Calculated properties

orthorhombic tin difluoride / PBEsol / energy relative to the P41212 structure 0.01 meV/atom